DFT results

HSE run on Li4Re4O7SF16 (space group Pm) finished: computed band-gap energy (incl. SOC) = 2.81 eV